{"compound": "cubic ScCo3C", "space_group": "Pm-3m, #221", "method": "r2SCAN meta-GGA", "bulk modulus [GPa]": 176}
{"compound": "tetragonal Sn4Se4I", "space_group": "I4/m, #87", "method": "r²SCAN+rVV10", "bulk modulus [GPa]": 32}
{"compound": "olivine-type CaMnGeO4", "method": "r²SCAN+U", "bulk modulus [GPa]": 104}
{"compound": "orthorhombic La2NiSi", "space_group": "Pmc21, #26", "method": "r²SCAN+rVV10", "bulk modulus [GPa]": 66}
{"compound": "orthorhombic ScPt2Si", "space_group": "Pnma, #62", "method": "r2SCAN meta-GGA", "bulk modulus [GPa]": 183}
{"compound": "SrV10O15", "space_group": "Cmce", "method": "r²SCAN+U", "bulk modulus [GPa]": 172}
{"compound": "triclinic Li4Ge3SiO10", "space_group": "P1, #1", "method": "r2SCAN meta-GGA", "bulk modulus [GPa]": 61}
{"compound": "ZrO2", "space_group": "P42/nmc", "method": "r²SCAN+rVV10", "bulk modulus [GPa]": 196, "lab value": "ZrO2 (ZrO2 type, 7-coordinated, P21/c): bulk modulus = 210 GPa"}
{"compound": "tetragonal Ta2NbAu2", "space_group": "I4/mmm, #139", "method": "r2SCAN meta-GGA", "bulk modulus [GPa]": 203}
{"compound": "Hf3Al3C", "space_group": "Fd-3m", "method": "r2SCAN meta-GGA", "bulk modulus [GPa]": 144}
{"compound": "trigonal Ba2Rh3", "space_group": "P-3m1, #164", "method": "GGA-PBEsol", "bulk modulus [GPa]": 22}
{"compound": "monoclinic InTeS", "space_group": "P21/c, #14", "method": "r²SCAN+rVV10", "bulk modulus [GPa]": 37}